DFT results

electron-impact dissociative attachment of SiHF gas forming SiF and H⁻
functional: B2GP-PLYP-D3(BJ)//ωB97X-D3(BJ)
remark: not checked against measurements
0 K thermochemical limit for the reaction: 2.54 eV

gas-phase ion-pair formation e⁻ + InHMeCl → InHMe⁺ + Cl⁻ + e⁻
functional: PBE0-D3(BJ)//ωB97X-D3(BJ)
remark: not checked against measurements
0 K thermochemical limit for the reaction: 6.93 eV

F-loss channel forming SnI2⁻ in DEA to gaseous SnFI2
functional: r2SCAN-D4//ωB97X-D3(BJ)
remark: not checked against measurements
0 K thermochemical limit for the reaction: 1.38 eV

gas-phase dissociative ionization e⁻ + PMe3 → PMe2 + CH3⁺ + 2 e⁻
functional: PBE0-D3(BJ)//ωB97X-D3(BJ)
remark: not checked against measurements
0 K thermochemical limit for the reaction: 13.01 eV

gas-phase reaction e + SbBr → Sb⁺ + Br + 2e
functional: CCSD(T)//ωB97X-D3(BJ)
remark: not checked against measurements; an atom's spin-orbit lowering may be too small
0 K thermochemical limit for the reaction: 11.18 eV

gas-phase ion-pair formation e⁻ + SiMe3(CH2tBu) → SiMe2(CH2tBu)⁺ + CH3⁻ + e⁻
functional: PBE0-D3(BJ)//ωB97X-D3(BJ)
remark: not checked against measurements
0 K thermochemical limit for the reaction: 9.71 eV

gas-phase dissociative electron attachment e⁻ + GeH3(iPr) → GeH2(iPr)⁻ + H
functional: r2SCAN-D4//ωB97X-D3(BJ)
remark: not checked against measurements
0 K thermochemical limit for the reaction: 2.01 eV

gas-phase electron-impact dissociative ionization Hf(CF3)Cl3 + e⁻ → Hf(CF3)Cl2⁺ (rearranged) + Cl + 2e⁻
functional: ωB97M-V//ωB97X-D3(BJ)
remark: not checked against measurements
0 K thermochemical limit for the reaction: 11.01 eV

I⁻ + BiI2⁺ ion-pair channel of gas-phase BiI3 under electron impact
functional: CCSD(T)//ωB97X-D3(BJ)
remark: not checked against measurements
0 K thermochemical limit for the reaction: 6.56 eV

gas-phase EI fragmentation pathway GaBr3(C2H4) + e⁻ → GaBr2(C2H4) + Br⁺ + 2e⁻
functional: r2SCAN-D4//ωB97X-D3(BJ)
remark: not checked against measurements
0 K thermochemical limit for the reaction: 15.20 eV

the gas-phase dissociative electron attachment e⁻ + B(OH)3 → B(OH)2 + OH⁻
functional: CCSD(T)//ωB97X-D3(BJ)
remark: not checked against measurements
0 K thermochemical limit for the reaction: 4.52 eV

gas-phase reaction e + SiI → Si⁺ + I + 2e
functional: r2SCAN-D4//ωB97X-D3(BJ)
remark: not checked against measurements
0 K thermochemical limit for the reaction: 11.43 eV